Calculated properties

* amorphous InGaZnO4 with 6.9 OH per nm², etch step *In + *OH + HF(g) → *In-F + H2O(g) (HF turning OH into H2O, with its F going to In), 1.16 nm² cell: rev-vdW-DF2//r²SCAN+rVV10 (remark: not checked against measurements; a higher saddle may lie on the way; one patch of a glass that a learned potential made; the saddle covers only a later part of the step; the surface is metastable, as it has a lower form) energy barrier from the start of the reaction path 0.05 eV, ΔE_TS (relative to the separated reactants) -1.01 eV, max_(i<j) (E_j − E_i) along the reaction path, including desorption 0.61 eV